First-principles data

Q: What does r2SCAN+rVV10 give for the band of the scissor of OH2 bonded to Mg (one mode per cell) at the reacting site before the step Mg-O-H* + HfCl4 → Mg-O-HfCl3* + HCl (earlier: MgCp2 binds at O-H and loses Cp as CpH, then H2O replaces the grafted group's Cp with OH, releasing CpH) on α-cristobalite SiO2(101) with 4.9 single silanols per nm² (1.6 nm² cell) (remark: such values missed their lab check in r2SCAN+rVV10; other bonds also changed, which the equation doesn't show)?
A: The harmonic wavenumber is 1624 cm-1 and the harmonic wavenumber with D in place of H is 1188 cm-1.